Calculations on the (101) face of BaScCo4P4 (P4/mmm) (P termination above P and Co) with r2SCAN yield a workfunction of 4.33 eV. With r2SCAN, we obtain for the (111) face of Sc2CuAu (Fm-3m) (Sc termination above Au) a workfunction of 2.69 eV. Calculations on the (001) face of Y2NiPt3Ge4 (P-4m2) (a half-occupied layer of Pt termination above Y) with r2SCAN yield a workfunction of 3.80 eV. Calculations on the (10-11) face of La16Al13 (P-62m) (LaAl (out of La3Al2) termination above Al) with r2SCAN yield a workfunction of 3.11 eV.